Calculated properties

Within transition-state theory on rev-vdW-DF2//r2SCAN+rVV10, the reaction RuO4 → RuO3* + O* at a full inhibitor layer of N,N-dimethylaniline (bound by PhNMe2 → C8H10N* + ½ H2; 2.2 per nm²), less one molecule per cell, on pristine TiN(100) (1.78 nm² slab cell, gas phase at 10 Pa) (remark: not checked against measurements; from a constrained structure, not a true saddle; its electronic state is in doubt; with estimated vibrations) is found to have a log10 of the reactive sticking probability at 250 °C of 0.0.